Computed values

| compound | symmetry | system | method | remark | result |
|---|---|---|---|---|---|
| Li6VBr4Cl4 | I4/mmm, no. 139 | - | PBEsol | - | maximum local spin moment 2.490 μB |
| Sc3Al2GaN6 | R3, no. 146 | neutral missing scandium atom (v_{Sc}), 24-atom host supercell | r²SCAN | - | calculated largest eigenvalue gap in the neighborhood of the Fermi level 1.477 eV; calculated HOMO-LUMO gap 0.050 eV |
| Ga3TeS2 | - | sheet | PBEsol | - | EA 4.08 eV |
| Fe4Sb3AsS4 | P1, no. 1 | - | r²SCAN | doubtful: it includes the strain energy of another functional's geometry | ΔE_mix vs. P21/c FeSbS and P21/c FeAsS 18.17 meV atom⁻¹ |
| CdHgZnS3 | P3m1, no. 156 | copper-on-zinc substitution (Cu_{Zn}), +2% biaxial strain in the (0001) plane (indexed on the ordered cell), 1 in 4 | r²SCAN | - | total spin moment m_s of the cell 0.949 μB; maximum local spin moment 0.373 μB |
| HfTiN | Pmn21, no. 31 | - | PBE | - | atomic volume 14.0 Å^3/atom |
| Sc3In2N5 | Immm, no. 71 | - | PBE | - | calculated minimum vertical band gap 1.130 eV |
| PtTe(11-20) | R-3m, no. 166 | thickness t = 7.9 Å | WC | - | electron work function 4.88 eV |
| W3MoS8 | Pmm2, no. 25 | neutral missing sulfur atom (v_{S}) (site 3 of 4), 24-atom supercell, referenced to the pure elements | PBE+D3(BJ) | - | formation enthalpy 3.44 eV |
| Al3P2As | P3m1, no. 156 | neutral missing arsenic atom (v_{As}), 24-atom host supercell | PBEsol | doubtful: the moment doesn't fit the electron count, so bands are partly filled on this k-mesh | total spin moment m_s of the cell 0.778 μB; maximum local spin moment 0.173 μB |
| 8H-zinc(II) sulfide | P63mc, no. 186 | selenium-on-sulfur substitution (Se_{S}) (site 2 of 4), 1 out of 24 | PBE | - | lattice parameter a 3.854 angstrom; unit-cell parameter c 25.20 angstrom; average distance from the dopant site to its 4 nearest neighbors 2.447 angstrom; lattice volume change on a per-atom basis 0.651 % |
| 3R-silver gallate(11-20) | - | thickness t = 4.5 Å | LDA | doubtful: it includes the strain energy of another functional's geometry | specific surface energy 1.33 J/m² |
| LuTaS2Se2 | Pm, no. 6 | two-dimensional crystal, N = 2 layers | PBE+D3(BJ) | - | electron work function 5.69 eV |
| SnSiGe2(11-20) | R3m, no. 160 | slab thickness 8.2 Å, H-passivated | PET-MAD-S 1.6 (machine-learned potential) | - | surface energy γ relative to the bulk crystal and gas-phase H2 0.330 J/m² |
| Cu3Sn | P63/mmc, no. 194 | neutral hydrogen interstitial defect (H_{i}), Cu-rich case, periodic cell with 24 atoms | PBEsol | - | formation enthalpy 0.75 eV |
| SnMoO5 | P21/m | - | rev-vdW-DF2 | - | average spacing between adjacent layers 6.986 angstrom |